Calculated properties

Within r2SCAN+D3(BJ), PtNb2S4Se2 (P3m1) is found to have an electronic density of states near the Fermi level (within about 0.2 eV) of 0.482 states/eV per atom. Within r2SCAN+SOC, CuIrMg4 (I422) (at 10 GPa) is found to have an electronic density of states near the Fermi level (within about 0.2 eV) of 0.190 states/eV per atom. Ga4GeBi2Se (I-42m) was studied in rVV10, where its electronic density of states near the Fermi level (within about 0.2 eV) equals 0.074 states/eV per atom. PbBeGe2P4 (I-4) was studied in LDA, where its electronic density of states near the Fermi level (within about 0.2 eV) equals 0.484 states/eV per atom. Within WC, ZnSn3 (I4/mmm) (remark: doubtful) is found to have an electronic density of states near the Fermi level (within about 0.2 eV) of 0.468 states/eV per atom and an avg. Fermi velocity vF of 11.69 10⁵ m/s. Within vdW-DF, WGe2 (I4/mmm) (+2% biaxial strain in the (001) plane) is found to have an electronic density of states near the Fermi level (within about 0.2 eV) of 0.350 states/eV per atom, an avg. Fermi velocity vF of 4.081 10⁵ m/s, a ΔE vs. the undeformed cell of 11.83 meV per atom and an avg. in-plane stress (+ = tension) of 5.641 GPa. In3CuNi2 (P-3m1) was studied in HSE12s, where its electronic density of states near the Fermi level (within about 0.2 eV) equals 0.221 states/eV per atom, its polycrystalline shear modulus in the Voigt-Reuss-Hill approximation equals 44.11 GPa, its VRH Young's modulus equals 117.5 GPa, its elastic tensor component C11 equals 183.3 GPa, its elastic tensor component C12 equals 87.00 GPa and its elastic tensor component C13 equals 79.88 GPa. Within PBEsol, Ga2ZrSi (P4/mmm) (fixed ZrGa2Al cell) is found to have an electronic density of states near the Fermi level (within about 0.2 eV) of 0.505 states/eV per atom, a Drude plasma energy ħω_p averaged over directions of 7.038 eV, a bare in-plane plasma frequency ωp,ab of 6.904 eV, a bare c-axis plasma frequency ωp,c of 7.297 eV, an orientation-averaged ρλ product of 8.936 10⁻¹⁶ Ω m² and a ρλ perpendicular to the c-axis of 9.189 10⁻¹⁶ Ω m². Within r²SCAN, ordered MoGe0.5Si1.5 (Cm) is found to have an electronic density of states near the Fermi level (within about 0.2 eV) of 0.075 states/eV per atom, a Drude plasma energy ħω_p averaged over directions of 2.250 eV and an orientation-averaged ρλ product of 59.74 10⁻¹⁶ Ω m². Within r2SCAN+rVV10, Ba3SnO (Pm-3m) (on the lattice of Sr3SnO) is found to have an electronic density of states near the Fermi level (within about 0.2 eV) of 0.113 states/eV per atom. Within MS2, WNbO4 (Cmmm) is found to have an electronic density of states near the Fermi level (within about 0.2 eV) of 0.493 states/eV per atom. Within r²SCAN, CuZr4 (I4/mmm) (fixed Zr4Ag cell) is found to have an electronic density of states near the Fermi level (within about 0.2 eV) of 0.998 states/eV per atom, a Drude plasma energy ħω_p averaged over directions of 2.894 eV, a bare c-axis plasma frequency ωp,c of 2.459 eV, an orientation-averaged ρλ product of 18.80 10⁻¹⁶ Ω m², a ρλ perpendicular to the c-axis of 15.98 10⁻¹⁶ Ω m² and a ρλ figure of merit for c-axis transport of 29.02 10⁻¹⁶ Ω m². In4BPAs4 (Imm2) was studied in PBEsol, where its electronic density of states near the Fermi level (within about 0.2 eV) equals 0.101 states/eV per atom. CaLuNi2As2 (P-3m1) was studied in MS1, where its electronic density of states near the Fermi level (within about 0.2 eV) equals 0.419 states/eV per atom. Within r2SCAN+SOC, FeAg2Cu (P4/mmm) is found to have an electronic density of states near the Fermi level (within about 0.2 eV) of 0.550 states/eV per atom, a maximum atom-resolved spin moment of 3.156 μB and a largest single-atom μ_orb (magnitude) of 0.059 μB. Within HSE06, InTa3 (P4/mmm) (+1.6% axial strain in the [001] direction) is found to have an electronic density of states near the Fermi level (within about 0.2 eV) of 0.391 states/eV per atom and an avg. Fermi velocity vF of 4.958 10⁵ m/s. Within r2SCAN+D3(BJ)-ATM, Ag2Ca (Imma) is found to have an electronic density of states near the Fermi level (within about 0.2 eV) of 0.358 states/eV per atom. XA-type AlCoTi2 was studied in WC, where its electronic density of states near the Fermi level (within about 0.2 eV) equals 1.039 states/eV per atom, its avg. Fermi velocity vF equals 1.430 10⁵ m/s, its spin polarisation of the electronic states near the Fermi level equals 99.14 % and its maximum atom-resolved spin moment equals 1.077 μB. beta-Nb2N (P-31m) was studied in LAK, where its electronic density of states near the Fermi level (within about 0.2 eV) equals 0.378 states/eV per atom. Within HSE06, HfTiNb8 (Cmmm) is found to have an electronic density of states near the Fermi level (within about 0.2 eV) of 1.177 states/eV per atom. Within r²SCAN, CuRuZr4 (Cmmm) is found to have an electronic density of states near the Fermi level (within about 0.2 eV) of 0.592 states/eV per atom. Ag5Cd (P4/mmm) was studied in rSCAN, where its electronic density of states near the Fermi level (within about 0.2 eV) equals 0.266 states/eV per atom. Bi2SbS (R-3m) was studied in r²SCAN, where its electronic density of states near the Fermi level (within about 0.2 eV) equals 0.537 states/eV per atom and its avg. Fermi velocity vF equals 9.528 10⁵ m/s. MgIr4Zn2Ga (P4/mmm) was studied in BLYP, where its electronic density of states near the Fermi level (within about 0.2 eV) equals 0.564 states/eV per atom. Within LDA, YNi3Zn2 (P6/mmm) (on the lattice of YNi3Cu2) is found to have an electronic density of states near the Fermi level (within about 0.2 eV) of 0.502 states/eV per atom and a maximum atom-resolved spin moment of 0.000 μB. BaPdLi2 (R-3m) (on the lattice of BaPdAg2) was studied in r²SCAN, where its electronic density of states near the Fermi level (within about 0.2 eV) equals 0.575 states/eV per atom, its avg. Fermi velocity vF equals 3.754 10⁵ m/s, its Drude plasma energy ħω_p averaged over directions equals 3.251 eV, its bare in-plane plasma frequency ωp,ab equals 3.317 eV, its bare c-axis plasma frequency ωp,c equals 3.114 eV and its orientation-averaged ρλ product equals 24.71 10⁻¹⁶ Ω m². Within LDA (VWN), Ga4Li5 (P-3m1) is found to have an electronic density of states near the Fermi level (within about 0.2 eV) of 0.136 states/eV per atom. Within vdW-DF2, hexagonal diamond Sn ((0001) biaxial strain, ε = -1.5%) is found to have an electronic density of states near the Fermi level (within about 0.2 eV) of 0.120 states/eV per atom, a ΔE vs. the undeformed cell of 4.087 meV per atom and an avg. in-plane stress (+ = tension) of -1.070 GPa. ScRuP (P-62m) was studied in HSE06, where its electronic density of states near the Fermi level (within about 0.2 eV) equals 0.223 states/eV per atom. In4Se3 (R-3m) was studied in HSE06, where its electronic density of states near the Fermi level (within about 0.2 eV) equals 0.346 states/eV per atom. LuRhPt (Imma) was studied in r²SCAN, where its electronic density of states near the Fermi level (within about 0.2 eV) equals 0.837 states/eV per atom, its Drude plasma energy ħω_p averaged over directions equals 4.462 eV and its orientation-averaged ρλ product equals 10.85 10⁻¹⁶ Ω m². AlBa (I4/mmm) was studied in LDA+SOC, where its electronic density of states near the Fermi level (within about 0.2 eV) equals 0.855 states/eV per atom.